DFT results

Within r2SCAN with HSE06 band edges, silicon on the oxygen site (SiO) in orthorhombic HfO2 (No. 29) (Wyckoff site 4a, x = 0.13, y = 0.43, z = 0.36) (remark: further charges may be stable) is found to have a luminescence band width at 300 K for capture of an electron by the defect with charge +3 of 0.63 eV.
the monoclinic Sr3Cu3(PO4)4 (100) surface (No. 15) (outermost layer Cu, subsurface O, from the bulk band edges) was studied in DFT (r2SCAN), where its electron affinity equals 5.0 eV.